Simulation summary

Within r2SCAN meta-GGA, Pd2GaAl8 [C2/m] is found to have an unscreened Drude plasma frequency ħω_p of 4.75 eV, a smallest principal Drude plasma energy ħω_p of 4.20 eV, a position of the lowest plasmon resonance of 16.64 eV, a −ε_1/ε_2 at 633 nm of 0.18, a solar-weighted absorptance of an optically thick sample of 30 % and a visible light transmission (VLT) through a 10 nm film of 9 %. RbKMn2Br6 [C2/c] was studied in HSE06 hybrid DFT, where its theoretical band gap equals 4.88 eV. Within r²SCAN shifted to the HSE06 gap, AgZnPO4 [I-4, #82] is found to have a lowest photon energy with direct absorption coefficient α_dir ≥ 1 μm⁻¹ of 4.55 eV, a theoretical onset–gap separation (E_onset − E_gap) of 0.77 eV, a lowest photon energy with direct absorption coefficient α_dir ≥ 10 μm⁻¹ of 6.60 eV, a direct absorption coefficient at 589 nm of 0.00 per μm and an ideal solar cell efficiency for a 0.5 μm thick absorber with direct absorption only of 0.0 %. Within HSE06 hybrid DFT, BaSrCuO3 [C2/m] is found to have a theoretical smallest direct gap of 3.24 eV.